Computed values

crystal, symmetry, method, ΔEf [eV/atom]
Li₂SiTeSe₂, "Cmc2₁, orthorhombic", r²SCAN+rVV10, -0.87
TlIO₇Se, "P2₁, monoclinic", r²SCAN+rVV10, -0.57